Computed values

GGA-PBEsol gives Al4AsP2Sb (space group No. 25) an average volume per atom of 23.0 Å³/atom.